DFT results

Q: What does r2SCAN+rVV10 give for an isolated sheet of rhombohedral PbAt2 (#166) (2 ML)?
A: The hole mass (harmonic mean over directions) is 1.101 m_e.